{"formula": "amorphous phase of InGaZnO4", "case": "reaction Ga-O + H2 → Ga-H + H-O of one molecule with one Ga-O bond, at one 1.86 Å bond picked as typical, with the attacked Ga bonded to 4 O, and the leaving O to 2 Ga, 1 Zn and 1 In at angles of 83°, 98° and 116° to the bond, before the molecule comes", "xc": "r2SCAN+rVV10", "remark": "a learned potential made the glass", "Bader charge on Ga at the site of attack [e]": 1.86, "partial charge (Bader) on the leaving O [e]": -1.29}